Computed values

Compound	Case	Method	Remark	Result
O vacancy with added 2 F near the interface of SiO2 on the polar faces of 4H-SiC	depth 3.1 Å in a-SiO2 from interface 1, on Si-face 4H-SiC (0001)	r2SCAN meta-GGA	one site in one model; its depth differs with its charge; not checked against measurements	Eb relative to 2 free F atoms (positive if bound), at fixed charge q = 0 11.63 eV; binding energy (positive if bound) relative to 2 free F atoms (Fermi level at the VBM of 4H-SiC) 11.30 eV; binding energy (positive if bound) relative to 2 free F atoms (Fermi level at mid-gap of 4H-SiC) 11.63 eV; binding energy (positive if bound) relative to 2 free F atoms (Fermi level at the CBM of 4H-SiC) 11.63 eV
an N vacancy with added 2 F near the interface of Si3N4 on the polar faces of Al0.25Ga0.75N	1.4 Å into the Al0.25Ga0.75N from interface 1, the metal face, (0001), of Al0.25Ga0.75N against Si3N4	HISS	one site in one model; not checked against measurements	Eb relative to 2 free F atoms (positive if bound), at fixed charge q = +1 8.97 eV; Eb relative to 2 free F atoms (positive if bound), at fixed charge q = 0 8.71 eV; Eb relative to 2 free F atoms (positive if bound), at fixed charge q = -1 9.54 eV; energy released on binding 2 free F atoms, EF = E_VBM of Al0.25Ga0.75N 6.80 eV; binding energy relative to 2 free F atoms (positive if bound), Fermi level at mid-gap of Al0.25Ga0.75N 8.97 eV; Eb(2 F), free-atom reference, positive if bound, EF at EC(Al0.25Ga0.75N) 9.54 eV
Se vacancy with added 2 F near the interface of amorphous Al2O3 on monolayer WSe2	1.6 Å from interface 1, on the WSe2 monolayer side	r2SCAN+rVV10	one site in one model; the passivant doesn't stay bonded at the defect; not checked against measurements	binding energy (positive if bound) relative to 2 free F atoms (Fermi level at the CBM of monolayer WSe2) 10.14 eV
oxygen vacancy with 2 incorporated fluorine atoms near the interface of monoclinic HfO2(001) on amorphous SiO2	depth in a-SiO2 = 6.2 Å, relative to interface 1	r2SCAN meta-GGA	one site in one model; includes a wider rearrangement of the stack; not checked against measurements	binding energy (positive if bound) relative to 2 free F atoms (Fermi level at the VBM of monoclinic HfO2) 7.84 eV
V_As+2F defect near the interface of Al2O3 on GaAs(001) with an Ga-terminated surface	1.7 Å into the GaAs from interface 1, its upper cation-terminated (001) face against Al2O3	r2SCAN meta-GGA	one site in one model; the defect moves or rebonds away from this site; not checked against measurements	Eb(2 F), free-atom reference, positive if bound, EF at EC(GaAs) 10.07 eV
complex of one oxygen vacancy and 2 fluorine atoms near the a-HfO2/a-Al2O3 interface	depth in a-Al2O3 = 0.1 Å, relative to interface 1	r2SCAN meta-GGA	one site in one model; the defect moves or rebonds away from this site; a lower structure may be missing; includes a wider rearrangement of the stack; its depth differs with its charge; not checked against measurements	Eb relative to 2 free F atoms (positive if bound), at fixed charge q = +2 6.50 eV; total binding energy with respect to 2 isolated F atoms (positive = stable), Fermi level at the a-HfO2 valence band edge 6.50 eV; total energy gain from adding 2 free F atoms, with the Fermi level in the middle of the gap of amorphous HfO2 9.98 eV